Computed values

crystal & symmetry & system & method & remark & result \\
\hline
alpha-cristobalite SiO₂ (101) surface carrying 4.9 × 10¹⁴ single silanols/cm² & - & band of the bend of CH bonded to two C (mixed with the C-C stretch of CH bonded to two C; the highest in wavenumber of 8 such; one mode per cell) at the reacting site after the step O-H* + SiPh(OMe)3 → O-SiPh(OMe)2* + MeOH, in-plane cell area of 1.6 nm² & PBEsol & such values missed their lab check in r2SCAN+rVV10; another conformer than in r2SCAN+rVV10; the product may have lower forms & harmonic frequency 1415 cm^-1 \\
clean Si(001)-2×1 & - & band of the wag of SiH2 bonded to C and Si (mixed with the umbrella of SiH3 bonded to Si; one mode per cell) at the reacting site after the step Si2H6(g) → Si2H5* + H* (at the two atoms of one dimer (bare Si and bare C)), 2.4 nm² cell & rev-vdW-DF2 & the product may have lower forms & harmonic frequency 718 cm^-1 \\
zinc-blende GeSi & No. 216 & oxygen–phosphorus defect pair (Oᵢ–P_Ge), an ordered alloy, charge +1, Cs symmetry, local vibrational mode: the 3rd highest of 7, mainly a stretch of Si-P & HSE06 at r2SCAN's lattice & - & vibrational wavenumber in the harmonic approximation using a cell with 64 sites and a single k point 464 cm^-1 \\
cubic yttrium(III) oxide & No. 206 & nitrogen–aluminum defect pair (N_O–Al_Y), charge +4, C1 symmetry, local vibrational mode: the highest of 6 & RPBE at r2SCAN's lattice & its lab check passed, but had no case like this & harmonic vibrational frequency 1138 cm^-1 \\
amorphous InGaZnO₄ surface with 6.9 OH groups per nm² & - & band of the O-H stretch of weakly hydrogen-bonded OH bonded to Ga (one mode per cell) at the reacting site before the step O-H* + WF6 → O-WF5* + HF, in-plane cell area of 1.2 nm² & rev-vdW-DF2 & such values missed their lab check in r2SCAN+rVV10; one small patch, and a learned potential made the glass & harmonic frequency 3661 cm^-1 \\
GaN (gallium mononitride) & - & fluorine–tin defect pair (Fᵢ–Sn_Ga), charge 0, Cs symmetry, local vibrational mode: the 6th highest of 6, in a phonon gap & r2SCAN & its lab check passed, but had no case like this & harmonic vibrational frequency 378 cm^-1 \\
bare Ir(111) surface & - & band of the bend of SiH bonded to Cl and two Ir (the lower in wavenumber of 2 such; one mode per cell) at the reacting site before the step SiH2Cl* → SiH2* + Cl* (earlier: SiH2Cl2 dissociates at its bond to Cl), in-plane cell area of 1.0 nm² & PBEsol & such values missed their lab check in r2SCAN+rVV10; one H had left the Si atom beforehand, which the equation doesn't show & harmonic frequency 563 cm^-1 \\
HfO₂(1̄11) (monoclinic, hydroxylated, terminal OH 2.3/nm², bridging OH 2.3/nm²) & - & band of the bend of OH bonded to two Hf (the higher in wavenumber of 2 such; 2 modes per cell) at the reacting site after the step O-H* + MoOCl4 → O-MoOCl3* + HCl, in-plane cell area of 1.3 nm² & r2SCAN+rVV10 & such values missed their lab check in r2SCAN+rVV10; other bonds also changed, which the equation doesn't show; the product may have lower forms & mean harmonic wavenumber weighted by IR intensity 978 cm^-1; harmonic frequency with H replaced by D 718 cm^-1 \\
4H-carborundum & - & interstitial carbon neighboring a vanadium-on-silicon substitution, 4H polytype, charge +2, Cs symmetry, local vibrational mode: the 2nd highest of 3 found about its light atoms, mostly of atoms other than the defect's C, in a phonon gap & PBEsol at r2SCAN's lattice & its lab check passed, but had no case like this; further local modes may be missing & harmonic vibrational frequency 707 cm^-1 \\
Ru(0001) covered by a quarter monolayer of hcp-hollow O in a (2×2) structure & - & band of the Ru-O stretch of O bonded to Mo and Ru (one mode per cell) at the reacting site after the step MoO2Cl2 → MoO2Cl* + Cl*, in-plane cell area of 1.0 nm² & rev-vdW-DF2 & such values missed their lab check in r2SCAN+rVV10; the product may have lower forms & harmonic frequency 350 cm^-1 \\
pristine rutile SnO₂(110) surface & - & band of the symmetric Mo-O stretch of O bonded to Mo and two Sn (one mode per cell) at the reacting site after the step MoO2Cl2 → MoO2Cl* + Cl*, in-plane cell area of 1.3 nm² & r2SCAN+rVV10 & such values missed their lab check in r2SCAN+rVV10; the product may have lower forms & harmonic frequency 617 cm^-1 \\
hydroxylated (0001) surface of hexagonal La₂O₃ with 10.0 OH groups per square nanometer & - & band of the bend of OH bonded to three La (the highest in wavenumber of 3 such; one mode per cell) at the reacting site before the step O-H* + MoO2Cl2 → O-MoO2Cl* + HCl, in-plane cell area of 1.2 nm² & r2SCAN+rVV10 & such values missed their lab check in r2SCAN+rVV10; one of several forms of this termination & harmonic frequency 730 cm^-1; harmonic frequency with H replaced by D 527 cm^-1 \\
diamond-cubic Ge & Fd-3m & Bi on Ge's site next to C on Ge's site, at the measured lattice, charge +1, C3v symmetry, local vibrational mode: the highest of 2, 2-fold degenerate & RPBE & - & vibrational wavenumber in the harmonic approximation using a cell with 64 sites and a single k point 544 cm^-1 \\
zinc-blende InP & F-43m & Be on In's site next to Si on In's site, charge 0, Cs symmetry, local vibrational mode: the highest of 12 found about its light atoms & HSE06 at r2SCAN's lattice & further local modes may be missing; the cell may be too small & vibrational wavenumber in the harmonic approximation using a cell with 64 sites and a single k point 479 cm^-1 \\
bare α-Al2O3(0001) & - & band of the antisymmetric Al-O stretch of O bonded to three Al and Hf (mixed with the symmetric Hf-O stretch of O bonded to three Al and Hf; Al-O stretch of O bonded to three Al and Hf; the higher in wavenumber of 2 such; one mode per cell) at the reacting site before the step HfCl3* → HfCl2* + Cl* (earlier: HfCl4 dissociates at its bond to Cl), 1.4 nm² cell & rev-vdW-DF2 & such values missed their lab check in r2SCAN+rVV10; other bonds also changed, which the equation doesn't show & harmonic frequency 778 cm^-1 \\
HfSiO4 & I41/amd & B on Si's site next to La on Hf's site, charge 0, Cs symmetry, local vibrational mode: the 2nd highest of 3 & RPBE at r2SCAN's lattice & its lab check passed, but had no case like this; may lie within the host's longitudinal optical band & harmonic vibrational frequency 1154 cm^-1 \\